With r2SCAN, we obtain for the (110) surface of TiTa2Ru4Al [P4/mmm] (4.4 Å film) a mean distance to the nearest neighbour of 2.532 Å, a distance between the film's outermost nuclei of 2.284 Å and a shortest distance between two atoms of 2.520 Å. With PBEsol, we obtain for a (100) film of TiPd (about 11 Å thick, with Pt for the outermost Pd) a mean distance to the nearest neighbour of 2.638 Å, a height between the outermost atoms of 9.228 Å and a distance from a replaced site to the nearest atom of the rest of the film of 2.575 Å. Calculations on the (010) face of Ag₂AuGaF₆ [No. 12] (film thickness 12.8 Å) with HSE06 yield a mean distance to the nearest neighbour of 1.991 Å, a distance between the film's outermost nuclei of 11.48 Å and a shortest distance between two atoms of 1.865 Å. With r2SCAN+rVV10, we obtain for a 2D sheet of Cu₂CrSe₄ [No. 121] (1-layer slab) a mean distance to the nearest neighbour of 2.288 Å, a height between the outermost atoms of 2.776 Å and a lattice constant a of 5.379 Å. With r2SCAN, we obtain for the (110) face of La₃AuZn₂ [No. 123] (film thickness 10.5 Å) a mean distance to the nearest neighbour of 3.108 Å, a distance between the film's outermost nuclei of 8.077 Å and a shortest distance between two atoms of 3.056 Å. With r2SCAN, we obtain for the (110) face of LaScAgGa [No. 216] (film thickness 7.6 Å) a mean distance to the nearest neighbour of 2.982 Å, a distance between the film's outermost nuclei of 5.517 Å and a shortest distance between two atoms of 2.917 Å. With r2SCAN, we obtain for the (100) face of ZrTiAg [No. 129] (film thickness 10.4 Å) a mean distance to the nearest neighbour of 2.830 Å, a distance between the film's outermost nuclei of 8.650 Å and a shortest distance between two atoms of 2.743 Å. Calculations on the (100) face of Sr₂Ni₃ [No. 71] (film thickness 8.4 Å) with r2SCAN yield a mean distance to the nearest neighbour of 2.574 Å, a distance between the film's outermost nuclei of 7.128 Å and a shortest distance between two atoms of 2.266 Å. With r2SCAN, we obtain for the (100) face of YRu₂Ge₂ [No. 139] (film thickness 6.3 Å) a mean distance to the nearest neighbour of 2.546 Å, a distance between the film's outermost nuclei of 4.385 Å and a shortest distance between two atoms of 2.364 Å. Calculations on the (101) face of Ca₃Ga₂O₆ [No. 139] (film thickness 7.4 Å) with HSE06 yield a mean distance to the nearest neighbour of 1.993 Å, a distance between the film's outermost nuclei of 7.018 Å and a shortest distance between two atoms of 1.824 Å. Calculations on the (010) face of InAlBP₃ [No. 44] (film thickness 7.4 Å) with PBEsol yield a mean distance to the nearest neighbour of 2.197 Å, a distance between the film's outermost nuclei of 5.886 Å and a shortest distance between two atoms of 1.934 Å. With r2SCAN, we obtain for the (010) face of iron(II) tantalate [No. 12] (film thickness 3.8 Å) a mean distance to the nearest neighbour of 1.860 Å, a distance between the film's outermost nuclei of 2.218 Å and a shortest distance between two atoms of 1.811 Å. Calculations on the (100) face of Ca₂ZnNAs [No. 11] (film thickness 6.3 Å) with r2SCAN yield a mean distance to the nearest neighbour of 2.246 Å, a distance between the film's outermost nuclei of 4.079 Å and a shortest distance between two atoms of 1.915 Å. Calculations on the (110) surface of Sc4PdAg3 [P4/mmm] (4.7 Å film) with r2SCAN yield a mean distance to the nearest neighbour of 2.731 Å, a distance between the film's outermost nuclei of 2.405 Å and a shortest distance between two atoms of 2.642 Å. With r2SCAN, we obtain for the (101) face of RuAl₈ [No. 139] (film thickness 14.2 Å) a mean distance to the nearest neighbour of 2.651 Å, a distance between the film's outermost nuclei of 12.85 Å and a shortest distance between two atoms of 2.566 Å. With PBEsol, we obtain for a (100) film of InGaN2 (about 8 Å thick ({11-20} on the underlying hexagonal axes), with Y for the outermost In) a mean distance to the nearest neighbour of 1.974 Å, a height between the outermost atoms of 7.056 Å and a distance from a replaced site to the nearest atom of the rest of the film of 2.149 Å. Calculations on the (100) surface of BaMgIn3 [I-4m2] (7.2 Å film) with r2SCAN yield a mean distance to the nearest neighbour of 3.084 Å, a distance between the film's outermost nuclei of 5.182 Å and a shortest distance between two atoms of 2.909 Å. Calculations on the (110) face of WPtAu [No. 129] (film thickness 9.8 Å) with r2SCAN yield a mean distance to the nearest neighbour of 2.721 Å, a distance between the film's outermost nuclei of 8.175 Å and a shortest distance between two atoms of 2.642 Å. Calculations on the (112̄0) face of InZnVF₆ [No. 149] (film thickness 5.3 Å) with PBEsol yield a mean distance to the nearest neighbour of 1.919 Å, a distance between the film's outermost nuclei of 4.793 Å and a shortest distance between two atoms of 1.806 Å. Calculations on the (11-20) surface of Nb3VGa2C2 [P3m1] (7.7 Å film) with r2SCAN yield a mean distance to the nearest neighbour of 2.219 Å, a distance between the film's outermost nuclei of 6.256 Å and a shortest distance between two atoms of 1.922 Å. With r2SCAN, we obtain for the (010) surface of Au3Cu2In [Cmmm] (19.4 Å film) a mean distance to the nearest neighbour of 2.669 Å, a distance between the film's outermost nuclei of 17.97 Å and a shortest distance between two atoms of 2.592 Å. With r2SCAN, we obtain for the (0001) face of C40 niobium disilicide [No. 180] (film thickness 8.8 Å) a mean distance to the nearest neighbour of 2.568 Å, a distance between the film's outermost nuclei of 6.603 Å and a shortest distance between two atoms of 2.546 Å. With r2SCAN, we obtain for the (110) face of Ir₄Ni₅ [No. 139] (film thickness 16.5 Å) a mean distance to the nearest neighbour of 2.549 Å, a distance between the film's outermost nuclei of 14.57 Å and a shortest distance between two atoms of 2.510 Å. With r2SCAN, we obtain for the (110) face of Ta₃Ru [No. 225] (film thickness 6.8 Å) a mean distance to the nearest neighbour of 2.715 Å, a distance between the film's outermost nuclei of 4.691 Å and a shortest distance between two atoms of 2.641 Å. Calculations on the (101̄0) face of Zr₂Ni₄InGa [No. 164] (film thickness 3.6 Å) with r2SCAN yield a mean distance to the nearest neighbour of 2.399 Å, a distance between the film's outermost nuclei of 2.298 Å and a shortest distance between two atoms of 2.361 Å. With r2SCAN, we obtain for the (110) face of Ti₂NbSb [No. 123] (film thickness 12.2 Å) a mean distance to the nearest neighbour of 2.784 Å, a distance between the film's outermost nuclei of 10.58 Å and a shortest distance between two atoms of 2.716 Å. Calculations on the (001) surface of Ti4In2C [I41/amd] (12.7 Å film) with r2SCAN yield a mean distance to the nearest neighbour of 2.332 Å, a distance between the film's outermost nuclei of 10.73 Å and a shortest distance between two atoms of 2.053 Å. Calculations on the (110) surface of BaHfWN4 [P21/m] (7.9 Å film) with HSE06 yield a mean distance to the nearest neighbour of 1.997 Å, a distance between the film's outermost nuclei of 7.586 Å and a shortest distance between two atoms of 1.803 Å. With r2SCAN, we obtain for the (112̄0) face of Au₂Cu₃InSn₆ [No. 148] (film thickness 7.5 Å) a mean distance to the nearest neighbour of 2.634 Å, a distance between the film's outermost nuclei of 6.297 Å and a shortest distance between two atoms of 2.600 Å. Calculations on the (110) face of MgHf₂In₃ [No. 123] (film thickness 8.8 Å) with r2SCAN yield a mean distance to the nearest neighbour of 3.067 Å, a distance between the film's outermost nuclei of 6.917 Å and a shortest distance between two atoms of 3.015 Å. With r2SCAN, we obtain for the (010) surface of In2Te [Cmcm] (6.5 Å film) a mean distance to the nearest neighbour of 2.984 Å, a distance between the film's outermost nuclei of 4.813 Å and a shortest distance between two atoms of 2.908 Å. Calculations on the (100) face of SrAgZn₂In [No. 44] (film thickness 8.6 Å) with r2SCAN yield a mean distance to the nearest neighbour of 2.743 Å, a distance between the film's outermost nuclei of 6.629 Å and a shortest distance between two atoms of 2.528 Å.